Q: What does HSE06 give for N₃Nb₂Zr (P-6m2)?
A: The density of states within about 0.4 eV of the Fermi level is 0.233 states/eV per atom.

Task: estimate the HSE06 result for a C_B[0] center in B₂CCaPt₂ (I4/mmm) (30-atom cell).
Answer: density of states within about 0.4 eV of the Fermi level 0.137 states/eV per atom

Task: estimate the r²SCAN-L result for a Ti_Sn center in CuS₄SbSn (Imma) (1 in 4).
Answer: density of states within about 0.4 eV of the Fermi level 0.250 states/eV per atom

Q: What does BEEF-vdW give for a v_Au[0] center (5-fold site) in Au₄Ca₃Zn₇ (P-1) (28-atom cell)?
A: The density of states within about 0.4 eV of the Fermi level is 0.428 states/eV per atom.

Q: What does r2SCAN give for a Mg_Sr[0] center in MgP₂Pd₅Sr (P4/mmm) (36-atom cell)?
A: The density of states within about 0.4 eV of the Fermi level is 0.308 states/eV per atom.

Q: What does PBEsol give for a B_Te center in 1T-palladium ditelluride (1 in 18)?
A: The density of states within about 0.4 eV of the Fermi level is 0.465 states/eV per atom.

Q: What does TM give for a neutral Hf vacancy (site 1 of 3) in Hf5In3 (Cmmm) (32-atom cell)?
A: The density of states within about 0.4 eV of the Fermi level is 0.819 states/eV per atom.

Q: What does HSE06 give for a Va_V[0] center (site 2 of 3) in Mo₄V₃W (P4/mmm) (32-atom cell)?
A: The density of states within about 0.4 eV of the Fermi level is 0.591 states/eV per atom.